Simulation summary

According to GFN1-xTB (tight binding), As₈Ga₉N [P31m] has a lowest Γ-point phonon frequency excluding acoustic modes (imaginary reported as negative) of 44.34 cm^-1.

At the MACE-MPA-0 (machine-learned potential) level, BaILuO₆ [P312] (+3% biaxial strain in the (0001) plane) shows a lowest Γ-point phonon frequency excluding acoustic modes (imaginary reported as negative) of 77.19 cm^-1.

According to r2SCAN+D3(BJ), C₆N₄ [P2₁/c] (at 2 GPa) has a lowest Γ-point phonon frequency excluding acoustic modes (imaginary reported as negative) of 57.07 cm^-1.

At the DFT (PBEsol) level, HgPd₂Pt₂ [Immm] shows a lowest Γ-point phonon frequency excluding acoustic modes (imaginary reported as negative) of 63.39 cm^-1.

At the DFT (PBEsol) level, YZn3Cu2 [Cmmm] shows a lowest Γ-point phonon frequency excluding acoustic modes (imaginary reported as negative) of 66.15 cm^-1.

According to DFT (r2SCAN), V3Re [P4/mmm] has a lowest Γ-point phonon frequency excluding acoustic modes (imaginary reported as negative) of 153.4 cm^-1.

At the hybrid DFT (HSE06) level, As₄Au₂Ba₃Hg₂ [P3̄m1] shows a lowest Γ-point phonon frequency excluding acoustic modes (imaginary reported as negative) of 23.48 cm^-1.

According to MACE-MPA-0 (machine-learned potential), CN₃Zr₄ [Pm] has a lowest Γ-point phonon frequency excluding acoustic modes (imaginary reported as negative) of 113.1 cm^-1.

At the BEEF-vdW level, Ag₆BMg₂ [Fm3̄m] shows a lowest Γ-point phonon frequency excluding acoustic modes (imaginary reported as negative) of 53.36 cm^-1.

At the DFT (r2SCAN) level, Al₃As₃InP [Pmm2] shows a lowest Γ-point phonon frequency excluding acoustic modes (imaginary reported as negative) of 62.28 cm^-1, a direction-averaged optical dielectric constant of 8.702 and a zero-frequency electronic refractive index (directional average) of 2.950.

At the HSE03 level, Hf2S [P63/mmc] (+2.4% uniaxial strain along [11-20]) shows a lowest Γ-point phonon frequency excluding acoustic modes (imaginary reported as negative) of 79.76 cm^-1.

According to DFT (PBEsol), AlPt₂Y [P6₃/mmc] has a lowest Γ-point phonon frequency excluding acoustic modes (imaginary reported as negative) of 66.72 cm^-1, a ρ_ph(300 K) in the ab plane of 15.62 μΩ·cm, a phonon contribution to the c-axis resistivity at 300 K of 22.01 μΩ·cm, a λ_e-ph of 0.326 and an average distance an electron travels between collisions at 300 K of 8.938 nm.

According to SOGGA, Rh₃Ta [P6₃/mmc] has a lowest Γ-point phonon frequency excluding acoustic modes (imaginary reported as negative) of 111.2 cm^-1.

According to DFT (PBEsol), O₆RuSrTe [P312] (at 20 GPa) has a lowest Γ-point phonon frequency excluding acoustic modes (imaginary reported as negative) of 65.33 cm^-1.

At the hybrid DFT (HSE06) level, W2SO5 [P4mm] shows a lowest Γ-point phonon frequency excluding acoustic modes (imaginary reported as negative) of -50.75 cm^-1.

According to DFT (r2SCAN), Li₂Nb₂SSe₃ [P3m1] (-3% uniaxial strain along [11-20]) has a lowest Γ-point phonon frequency excluding acoustic modes (imaginary reported as negative) of 47.34 cm^-1.

According to DFT (PBEsol), Pb2CdSnSe4 [R3m] has a lowest Γ-point phonon frequency excluding acoustic modes (imaginary reported as negative) of 44.21 cm^-1, a κ_l,avg (300 K) of 0.927 W/(m·K), a lattice thermal conductivity κ_⊥ (normal to c) at 300 K of 0.908 W/(m·K), a lattice thermal conductivity in the c direction at 300 K of 0.966 W/(m·K) and a direction-averaged lattice contribution to the thermal conductivity at 300 K with every element isotopically pure of 0.929 W/(m·K).

According to GFN1-xTB (tight binding), Al8P4As3Sb [P3m1] has a lowest Γ-point phonon frequency excluding acoustic modes (imaginary reported as negative) of 12.54 cm^-1.

According to DFT (PBEsol), Pb4S3Te [R3m] has a lowest Γ-point phonon frequency excluding acoustic modes (imaginary reported as negative) of 19.70 cm^-1.

According to DFT (r2SCAN), MgNb2O6 [C2/m] has a lowest Γ-point phonon frequency excluding acoustic modes (imaginary reported as negative) of -90.87 cm^-1, a direction-averaged optical dielectric constant of 4.124 and a zero-frequency electronic refractive index (directional average) of 2.031.

According to DFT (LDA), rhombohedral Sb (-1% biaxial strain in the (11-20) plane) has a lowest Γ-point phonon frequency excluding acoustic modes (imaginary reported as negative) of 93.37 cm^-1.

According to hybrid DFT (HSE06), Co₂Ni₂Pd [C2/m] has a lowest Γ-point phonon frequency excluding acoustic modes (imaginary reported as negative) of 137.3 cm^-1.

At the DFT (PBEsol) level, Si3GeC6 [Cm] (-1.5% biaxial strain in the (100) plane) shows a lowest Γ-point phonon frequency excluding acoustic modes (imaginary reported as negative) of 159.9 cm^-1.

According to SevenNet-0 (machine-learned potential), antiperovskite AlCGd₃ (-1.2% biaxial strain in the (001) plane) has a lowest Γ-point phonon frequency excluding acoustic modes (imaginary reported as negative) of 54.66 cm^-1.